Computed values

Compound; Case; Functional; Remark; Result
GaN(0001) with OH (θ = 0.75) and H2O (θ = 0.25) coadsorbed on separate surface Ga atoms; etch step *Ga + *OH + HCl(g) → *Ga-Cl + H2O(g) (HCl turning OH into H2O), 1.05 nm² cell; transition-state theory on r2SCAN+rVV10; "not checked against measurements; a higher saddle may lie on the way; other bonds change too; the polar slab has an unscreened field; the products lie above the transition state; the saddle covers only a later part of the step; the saddle may be that of another motion; the surface is metastable, as it has a lower form"; "log10 of the rate per empty site in s⁻¹ for gas-phase reactant at 1 Torr crossing the barrier at 600 °C 3.7; log10 of the first-order rate constant for the step from the initial state, in s⁻¹, at 25 °C 10.8; log10 of the first-order rate constant for the step from the initial state, in s⁻¹, at 250 °C 11.5; log10 of the first-order rate constant for the step from the initial state, in s⁻¹, at 600 °C 11.8"
reaction Al(CH3)2Cl* → Al(CH3)2* + Cl* on Al-terminated θ-CuAl2(001) precovered with 15.7 Al per nm²; 1.46 nm² cell; harmonic transition-state theory on rev-vdW-DF2; "this method missed its lab check on clean surfaces' barriers; the surface itself rearranges"; "200 °C forward rate constant, log10(k/s⁻¹) 10.6; 300 °C forward rate constant, log10(k/s⁻¹) 11.1; 400 °C forward rate constant, log10(k/s⁻¹) 11.4; log₁₀(k_−1/s⁻¹), reverse step, per site with θ = 1 for each reacting adsorbate, T = 300 °C 11.0; log10 of the reaction probability per incident gas molecule at 300 °C 0.0"